First-principles data

GaBSi4P2 (I-4, tetragonal) by WC -> theoretical band gap 0.2 eV
ordered BeSnP1.5As0.5 (C2, monoclinic), substitutional Pb impurity at the Sn site, 1 in 12 by HSE06 -> substitution energy 0.8 eV
Ga4NP2As (Cm, monoclinic) by r2SCAN+D4 (remark: doubtful: it includes the strain energy of another functional's geometry) -> formation energy -0.4 eV per atom
Ti3Co2Cu (P-3m1, trigonal), (10-10) surface, 10.9 Å film by EAM (force field) -> surface energy 1.9 J/m²
B4PAs2Sb (R3m), (11-20) surface, 8.5 Å film by LDA (remark: doubtful: it includes the strain energy of another functional's geometry) -> surface energy 1.6 J/m²
HfWTi2O8 (Cmmm, orthorhombic), (100) surface, 9.9 Å film by HISS (remark: doubtful: it includes the strain energy of another functional's geometry) -> surface energy 1.0 J/m²
CsMo3Te3 (P63/m, hexagonal), (10-10) surface, 8.7 Å film by r2SCAN -> mean distance to the nearest neighbour 2.877 Å, distance between the film's outermost nuclei 6.016 Å, shortest distance between two atoms 2.629 Å
Mo3W (Fm-3m) by SG4 -> shear modulus (Hill average) 134.4 GPa, Young's modulus (Hill average) 349.6 GPa, energy of mixing from Mo and W in the Im-3m structure -4.135 meV/atom, Poisson's ratio (Hill average) 0.300, longitudinal speed of sound in a polycrystal 6.098 km/s, transverse speed of sound in a polycrystal 3.258 km/s
Y2IrIn (P4/mmm), (110) surface, 9.7 Å film by r2SCAN+SOC (remark: doubtful: it includes the strain energy of another functional's geometry) -> surface energy 1.1 J/m²
KFeTi2O6 (C2/c, monoclinic), substitutional N impurity at the O site (site 3 of 3), 1 in 24 by r2SCAN (remark: not the ground state) -> substitution energy 4.8 eV
ordered Hf1.5Zr0.5SnS2Se4 (Cm, monoclinic) by r2SCAN+D3(BJ) -> formation energy -1.3 eV per atom
Ir4Cu3Pd (C222, orthorhombic) by HSE06 -> formation energy 0.2 eV per atom
stannite Cu2HgGeS4 (I-42m, tetragonal), (100) surface, 8.2 Å film by r2SCAN -> surface energy 0.7 J/m²
CoNi2Al2 (I4/mmm, tetragonal), (001) surface, 7.2 Å film by r2SCAN -> density of states within about 0.2 eV of the Fermi level 0.677 states/eV per atom
ordered Rb0.5Li0.5Cl (P4/nmm, tetragonal) by HSE12s -> theoretical smallest direct gap 6.569 eV
ZrIrPtZn (I-4m2) by BEEF-vdW -> density of states within about 0.4 eV of the Fermi level 0.335 states/eV per atom